DFT results

formula	symmetry	system	theory	result
L12 VNi<sub>3</sub>	-	-	r2SCAN	density of states within about 0.4 eV of the Fermi level 0.946 states/eV per atom; spin polarisation near the Fermi level 76.74 %; largest spin moment on one atom 1.121 μB
CoAl<sub>3</sub>	No. 63	Al<sub>Co</sub><sup>×</sup> center, cell size N<sub>atoms</sub> = 24	HSE06	density of states within about 0.4 eV of the Fermi level 0.249 states/eV per atom
PtIn<sub>2</sub>	No. 225	Mn<sub>Pt</sub> center, 1 of 8 replaced	PBEsol	density of states within about 0.4 eV of the Fermi level 0.432 states/eV per atom; spin polarisation near the Fermi level -8.60 %; net spin moment of the cell 3.014 μB; largest spin moment on one atom 3.118 μB
RuPt2Ni2Al5	P4mm	Sn substituting for Al (site 2 of 5), 20% Sn	AM05	density of states within about 0.4 eV of the Fermi level 0.411 states/eV per atom